Computed values

When Mo2MnB2 in P4/mbm is calculated with r²SCAN, the shear modulus is 191 GPa and the Young's modulus (Y) is 467 GPa.

We ran r²SCAN on Y2In3N5 in R3m and found that its volumetric mass density is 6.39 g/cm^3, its energy relative to competing phases is 68 meV atom⁻¹, its energy of cohesion is 4.71 eV per atom and its N(EF) is 0.14 per eV per atom.

We ran r2SCAN+U on CuNiO2 in I41/amd and found that its maximum magnetic moment on an individual atom is 1.64 μ_B, its net magnetization is 0.00 T and its energy gain of the FM state over the most stable alternative spin configuration is -118 meV per magnetic atom.

When Be2SiO2NF in P21/m is calculated with r²SCAN, the average volume per atom is 9.0 A^3/atom.

When BeP2S6 in Fdd2 is calculated with r²SCAN, the K0 is 30 GPa.

When KNiMoO4F in C2/c is calculated with r²SCAN, the net magnetization is 0.00 Bohr magnetons per atom.

When NbFeGe in Pnma (double counting: fixed, kelvin: 600) is calculated with PBEsol+DMFT at 600 K with a fixed double counting, paramagnetic, the DMFT-calculated electronic gap of the paramagnet is 0.0 eV, the mass renormalisation factor within DMFT is 3.30, the DMFT electronic specific heat coefficient per formula unit is 42.9 mJ/(mol K²), the maximum single-axis long-lived local moment of the paramagnetic phase from DMFT is 1.40 μ_B and the maximum root-mean-square z component of the instantaneous local moment in DMFT is 2.12 μ_B.

When Pb2TiO5 in Ima2 is calculated with r2SCAN+rVV10, the average volume per atom is 13.5 A^3/atom.